First-principles data

At the r2SCAN-D4/SMD//B3LYP-D4 with no outer waters level, the aqueous conversion of [Fe(CH3N5)2(OH)2(H2O)2]⁺ (distorted octahedral, sextet, ligand bound by 2 ring N, protonated at ring N ×2) to [Fe(CH3N5)2(OH)2(H2O)]⁺ (trigonal bipyramidal, sextet, ligand bound by 2 ring N, protonated at ring N ×2) (balanced by liquid water; ligand, in any protonation state: 5-aminotetrazolate) (remark: not checked against measurements) shows a standard Gibbs energy change at 25 °C of 6.6 kJ/mol. At the ωB97M-V/SMD//B3LYP-D4 with 12 explicit outer waters and a learned potential's vibrations level, the aqueous conversion of [In(NO3)3(H2O)3] (octahedral, singlet, ligand bound by 3 O) to [In(NO3)3(H2O)2] (pentagonal bipyramidal, singlet, ligand bound by 5 O) (balanced by liquid water; ligand, in any protonation state: nitrate) (remark: not checked against measurements; unsure by about 10 kJ/mol; a species may have a lower form) shows a standard Gibbs energy change at 25 °C of 15.0 kJ/mol. According to r2SCAN-D4/SMD//B3LYP-D4 with no outer waters, the aqueous conversion of [VOF2(OH)(H2O)2] (distorted octahedral, singlet) to [VOF2(OH)(H2O)] (square pyramidal, singlet) (balanced by liquid water) (remark: not checked against measurements) has a standard Gibbs energy change at 25 °C of 4.0 kJ/mol. At the LC-ωPBE-D3(BJ)/SMD//B3LYP-D4 with no outer waters level, the aqueous conversion of [Cd(NO3)(H2O)5]⁺ (distorted pentagonal bipyramidal, singlet, ligand bound by 2 O) to [Cd(NO3)(H2O)5]⁺ (octahedral, singlet, ligand bound by 1 O) (ligand, in any protonation state: nitrate) (remark: not checked against measurements) shows a standard Gibbs energy change at 25 °C of 6.2 kJ/mol. At the r2SCAN-D4/SMD//B3LYP-D4 with no outer waters level, the aqueous conversion of [MoO2(C3H5O3)(OH)(H2O)] (distorted octahedral, singlet, ligand bound by 1 alcohol O and 1 carboxyl O, protonated at carboxyl O) to [MoO(C3H4O3)(OH)2(H2O)] (octahedral, singlet, ligand bound by 1 alcohol O and 1 carboxyl O) (balanced by liquid water; ligand, in any protonation state: L-lactate) (remark: not checked against measurements) shows a standard Gibbs energy change at 25 °C of 1.8 kJ/mol. At the LC-ωPBE-D3(BJ)/SMD//B3LYP-D4 with no outer waters level, the aqueous conversion of [Pb(C2O4)(H2O)2] (distorted seesaw, singlet, ligand bound by 2 carboxyl O) to [Pb(C2O4)(H2O)3] (square pyramidal, singlet, ligand bound by 2 carboxyl O) (balanced by liquid water; ligand, in any protonation state: oxalate) (remark: not checked against measurements) shows a standard Gibbs energy change at 25 °C of 7.3 kJ/mol. At the ωB97M-V/SMD//B3LYP-D4 with no outer waters level, the formation of trigonal-bipyramidal [TaOF(OH)3]⁻(aq) from octahedral [TaF(OH)5]⁻(aq) (both singlets) (balanced by liquid water) (remark: not checked against measurements) shows a standard Gibbs energy change at 25 °C of 6.4 kJ/mol. At the LC-ωPBE-D3(BJ)/SMD//B3LYP-D4 with no outer waters level, the aqueous conversion of [Ti(C2H4NO2)(OH)3(H2O)] (distorted octahedral, singlet, ligand bound by 1 amine N and 1 carboxyl O) to [Ti(C2H4NO2)(OH)3] (trigonal bipyramidal, singlet, ligand bound by 1 amine N and 1 carboxyl O) (balanced by liquid water; ligand, in any protonation state: glycinate) (remark: not checked against measurements) shows a standard Gibbs energy change at 25 °C of 5.7 kJ/mol.